Formula & Symmetry & Theory & Result \\
\hline
Cl7PuTl4 & C2/m & r2SCAN+rVV10 & me* along b 6.1 m_0 \\
AuSc2Se & Cmcm & r²SCAN & CIELAB lightness 69; CIELAB a* (+ red, − green) 1; CIELAB yellow-blue coordinate b* 12; CIE 1976 a,b chroma 12 \\
ordered Cs0.5Rb1.5KSb & P3m1 & r2SCAN+rVV10 shifted to the HSE06 gap & calculated offset of the absorption onset above the band gap 0.28 eV; absorption threshold for vertical transitions at α = 10 μm⁻¹ 1.87 eV; direct-transition absorption coefficient α(589 nm) 31 per μm; theoretical maximum power conversion efficiency of a 0.5 μm thick solar cell from direct absorption 21.5 % \\
BeGa2I4 & Cm & r2SCAN+rVV10 & ΔHf -0.39 eV atom⁻¹ \\
Ru6TaY5 & Immm & r²SCAN & D(EF) 0.50 per eV per atom \\
HfMnNb & I4mm & r²SCAN & volume 16.5 Å3/atom \\
Y2CuSb & Amm2 & r²SCAN & D(EF) 0.47 per eV per atom \\
Cd3Cl8Na2 & C2/m & r2SCAN+SOC & magnitude of the valence-band spin splitting 0.00 meV; spin-splitting coefficient αVB 0.00 eV Å; magnitude of the conduction-band spin splitting 0.00 meV; spin-splitting coefficient αCB 0.00 eV Å \\
AgCl6CsHg2 & C2/c & r2SCAN+rVV10 & Cs 5p orbital occupancy per atom 6.0; DOS-weighted average of E − E_VBM over occupied Cs 5p states -6.73 eV; Ag 4d orbital occupancy per atom 9.9; DOS-weighted average of E − E_VBM over occupied Ag 4d states -1.71 eV; Hg 5d orbital occupancy per atom 9.9; DOS-weighted average of E − E_VBM over occupied Hg 5d states -5.85 eV \\
AgO6UV & P21/c & r²SCAN & average Ag Bader charge 0.80 e; average U Bader charge 3.05 e; average V Bader charge 2.28 e; average O Bader charge -1.02 e \\
NPtVZr2 & P4/mmm & r²SCAN & average volume of zirconium atoms by Bader partitioning 13.1 Å3; average volume of vanadium atoms by Bader partitioning 11.8 Å3; average volume of platinum atoms by Bader partitioning 29.0 Å3; average volume of nitrogen atoms by Bader partitioning 11.0 Å3 \\
ordered Sc2AsSe0.5S0.5 & P2/m & r²SCAN & volume 19.8 Å3/atom \\
Al2MnTi8 & Immm & r²SCAN & average volume of titanium atoms by Bader partitioning 13.9 Å3; average volume of manganese atoms by Bader partitioning 22.1 Å3; average volume of aluminum atoms by Bader partitioning 23.6 Å3 \\
PoRb2Se2V & C2/m & r2SCAN+rVV10 & total magnetic moment per atom 0.00 μB/atom \\
BiFrSe2 & R-3m & r2SCAN+rVV10 & ΔHf -0.88 eV atom⁻¹ \\
Gd2I2Pb & P-3m1 & r2SCAN+rVV10 & abs(m_spin) on Gd (SOC) 7.08 Bohr magnetons \\
Ag3GaGe4Sr2 & P-4m2 & r²SCAN & average Sr Bader charge 1.41 e; average Ag Bader charge -0.42 e; average Ga Bader charge 0.15 e; average Ge Bader charge -0.43 e \\
Br10RbRe3 & C2/m & r2SCAN+rVV10 & hole effective mass along a direction 4° from [10−1] 7.2 m_0; hole effective mass along [010] 17 m_0; hole effective mass along a direction 24° from [101] 23 m_0 \\
BaInPt & C2/m & r²SCAN & absorption cross section per unit volume of a small sphere in water from 400 to 700 nm 26 μm²/μm³; absorption cross section per unit volume of a small sphere in water from 700 to 1350 nm 6.3 μm²/μm³ \\
AgGdO12P4 & P21/c & r2SCAN shifted to the HSE06 gap & long-wavelength refractive index 1.64; electronic dielectric constant 2.69; real part of the complex refractive index at 589 nm 1.65; birefringence in the long-wavelength limit 0.033; 589 nm birefringence 0.035; Abbe number Vd 78 \\
ordered Mg0.5Cd0.5GeP2 & I-4 & r²SCAN & Ge–P nearest-neighbor distance 2.33 Å; Mg–P nearest-neighbor distance 2.53 Å; Cd–P nearest-neighbor distance 2.57 Å \\
Mo2O11P3 & C2 & HSE & calculated electronic band gap 1.35 eV \\
CoNpO6Sr2 & P21/c & r2SCAN+U & O 2p orbital occupancy per atom 4.9; DOS-weighted average of E − E_VBM over occupied O 2p states -2.60 eV \\
Y2Fe5Si4 & Fmmm & HSE & calculated electronic band gap 0.00 eV \\